DFT results

Bi2Sb2S3 (R-3m) by r2SCAN+rVV10 → formation energy per atom -0.3 eV atom⁻¹
Nb4Si (C2/m) by r2SCAN → formation energy per atom -0.3 eV atom⁻¹
Lu2TiTa2Ru10Sn5 (I4/mmm) by r2SCAN → formation energy per atom -0.5 eV atom⁻¹
CaGaSb2 (P21/m) by r2SCAN → formation energy per atom -0.5 eV atom⁻¹
BiRuO4 (Fdd2) by r2SCAN → formation energy per atom -1.1 eV atom⁻¹
IrWSe5 (P21) by r2SCAN+rVV10 → formation energy per atom -0.4 eV atom⁻¹
Sr3WP4 (R3c) by r2SCAN → formation energy per atom -0.9 eV atom⁻¹
HgSnSe (Cmme) by r2SCAN+rVV10 → formation energy per atom -0.3 eV atom⁻¹
KB6 (Pm-3m), spin-paired calculation by r2SCAN → formation energy per atom -0.1 eV atom⁻¹
ScHfC2N5 (P-1) by HSE06+D3 → formation energy per atom -0.9 eV atom⁻¹
HfSi2N4 (Pnma) by r2SCAN → formation energy per atom -1.3 eV atom⁻¹
RbAgSnBi2 (Pnma), spin-paired calculation by r2SCAN → formation energy per atom -0.1 eV atom⁻¹
Fe2Co13 (P-1) by r2SCAN → formation energy per atom 0.0 eV atom⁻¹
U2IrZn3 (Cmcm) by r2SCAN → formation energy per atom -0.2 eV atom⁻¹
BiAl3Te6 (P622) by r2SCAN+rVV10 → formation energy per atom -0.4 eV atom⁻¹
Cu5TeS4 (R-3m) by r2SCAN+rVV10 → formation energy per atom -0.2 eV atom⁻¹
CoF4 (R-3m) by r2SCAN+U → formation energy per atom -1.7 eV atom⁻¹
La7B (C2/m) by r2SCAN → formation energy per atom -0.1 eV atom⁻¹
BaLaO2 (Pm) by r2SCAN → formation energy per atom -3.0 eV atom⁻¹
CuMnTeO4F2 (Pna21) by r2SCAN+U → formation energy per atom -1.6 eV atom⁻¹
Sc2Be3C3 (P63/mmc) by r2SCAN+rVV10 → formation energy per atom -0.5 eV atom⁻¹
FeB4N4 (R-3m) by r2SCAN → formation energy per atom -1.0 eV atom⁻¹
CoFeScO4 (R3m) by r2SCAN+U → formation energy per atom -2.4 eV atom⁻¹
As2O5 (Pnna) by r2SCAN → formation energy per atom -1.2 eV atom⁻¹; vs experiment: As2O5 (orthorhombic, P212121): formation enthalpy -924.9 kJ/mol (298.15 K)